Calculated properties

Ir2SnGeSe8 (P-1) by HSE06+D3(BJ) -> density of states within about 0.4 eV of the Fermi level 0.427 states/eV per atom
ordered Mg₀.₂Cd₀.₈S₀.₄Se₀.₆ (R3m) by PET-OMAD-S+D3(BJ) (machine-learned potential) -> shear modulus (Hill average) 14.34 GPa, Young's modulus (Hill average) 39.74 GPa, elastic constant C11 82.07 GPa, elastic constant C12 48.71 GPa, elastic constant C13 43.00 GPa, elastic constant C33 88.96 GPa
GaIn₃LuN₅ (R3m) by DFT (r2SCAN) -> electron effective mass 0.10 m_e
Ga₅InAs₆ (P31m), -3% strain applied along the [112̄0] axis by MACE-MPA-0 (machine-learned potential) -> lowest optical phonon at the zone centre (negative if imaginary) 55.22 cm⁻¹
H₆O₂ICl (R3m), -2% (0001) biaxial strain by PET-MAD-S 1.6+D3(BJ) (machine-learned potential) -> energy relative to the unstrained cell 1.130 meV/atom, mean in-plane stress, positive in tension -0.628 GPa
CoLi₃O₄ (Cmmm) by LAK (remark: not the ground state) -> theoretical band gap 0.21 eV
AuPdZr₄ (P4/mmm) by PET-OMat-S (machine-learned potential) -> elastic constant C44 61.72 GPa, Poisson's ratio (Hill average) 0.346, longitudinal speed of sound in a polycrystal 4.323 km/s, transverse speed of sound in a polycrystal 2.100 km/s, elastic Debye temperature 255.6 K
NiFeMn₂ (Pmm2) by hybrid DFT (HSE06) -> volume 10.0 Å³/atom